Calculated properties

TiCoPdIn (space group P4/nmm)
functional: r²SCAN
remark: doubtful: it includes the strain energy of another functional's geometry
ΔEf: -0.44 eV per atom

HfZrAl (space group Amm2), 1/1 superlattice
functional: r2SCAN+SOC
remark: doubtful: it includes the strain energy of another functional's geometry
ΔEf: -0.29 eV per atom

ordered PdAl₀.₅Ga₀.₅ (space group P4/mmm), 3/3 superlattice
functional: PBEsol
ΔEf: -0.75 eV per atom

Li₂YAg (space group F4̄3m)
functional: r2SCAN-L
remark: doubtful: it includes the strain energy of another functional's geometry
ΔEf: -0.03 eV per atom

Ta₄ReWMnCr (space group Pmm2), 3/3 superlattice
functional: PBEsol
ΔEf: -0.18 eV per atom

SrZnPF (space group P4/nmm)
functional: PBEsol
ΔEf: -1.93 eV per atom

Sr₂Ag₂PBi (space group P3m1)
functional: PBEsol
ΔEf: -0.64 eV per atom

cubic antiperovskite Sr₃SiO
functional: HSE06
ΔEf: -1.34 eV per atom